r²SCAN+rVV10 predicts that the reaction OH* + MeOH → OMe* + H2O (surface group's replacement) on anatase TiO₂(001) surface hydroxylated with 4.7 singly coordinated (terminal) OH per nm² (surface cell area 1.28 nm²) has a transition-state interatomic distance of the H–O bond made in the reaction of 1.25 Å, a transition-state interatomic distance of the Ti–O bond made in the reaction of 1.95 Å, a TS bond length of the O–H bond that is cleaved of 1.16 Å, a TS bond length of the Ti–O bond that is cleaved of 2.46 Å and a lower bound on the TS imaginary frequency of 715 1/cm.
r²SCAN+rVV10 gives the reaction O-H* + B(OEt)3 → O-B(OEt)2* + EtOH (first ligand exchange) on hydroxylated α-Al₂O₃(0001), with 15.3 bridging OH per nm² (1.37 nm² surface cell) a TS bond length of the new H-O bond of 1.79 Å, a TS bond length of the new B-O bond of 1.52 Å, a TS bond length of the scissile O-H bond of 0.98 Å, a TS bond length of the scissile B-O bond of 1.48 Å and a TS imaginary frequency (lower bound) of 754 1/cm.